Computed values

| Crystal | Space group | Case | Method | Ionization energy [eV] | expt. |
|---|---|---|---|---|---|
| cobalt aluminum chloride CoAlCl₆ | - | freestanding sheet | DFT-r2SCAN | 7.54 | - |
| Al6PAs5 | C2 | (100) surface, 6.0 Å film | vdW-DF-cx | 5.40 | - |
| rubidium zirconium bromide Rb₂ZrBr₆ | - | thin (111)-oriented layer, thickness ≈ 12 Å, indices referred to the ordered cell | PBEsol+SOC | 6.23 | - |
| LiI | Fm-3m | (110) surface, 10.5 Å film | DFT-r2SCAN | 6.03 | LiI (Fm-3m): ionisation energy = 7.3 eV (photoemission threshold) |
| KN₃ (potassium azide) | R3̄m | (101̄0) surface, 10.7 Å thick | LAK | 4.01 | - |
| (101) Zr₂N₂O surface | I4/mmm | 11.3 Å thick | DFT (LDA) | 5.31 | - |
| (100) Cs₂SnBr₄I₂ surface | I4/mmm | 7.9 Å thick | HISS | 7.44 | - |
| GdCuS2 | P21/c | (110) surface, 9.3 Å film | DFT-r2SCAN | 4.75 | - |